Calculated properties

| compound | system | functional | remark | result |
|---|---|---|---|---|
| Br-doped cubic ZnS (F-43m) with 6.25% of the S sites substituted (1.6×10²¹ cm⁻³) | neutral dopants on a regular lattice, r2SCAN cell of the dopant-free crystal, SOC off | HSE06 on r2SCAN geometries | not checked against measurements | impurity scattering potential for electrons (rms matrix element times cell volume) at q = 1.17 Å⁻¹ and 1.21 eV from the conduction band edge 16 eV Å³ |
| ZnO (P63mc) with I on 1.39% of the O sites (5.9×10²⁰ cm⁻³) | periodic array of neutral dopants, at the undoped r2SCAN lattice, no spin-orbit coupling | TASK on r2SCAN geometries | not checked against measurements | impurity scattering potential for electrons (rms matrix element times cell volume) at q = 0.40 Å⁻¹ and 0.54 eV from the conduction band edge 98 eV Å³ |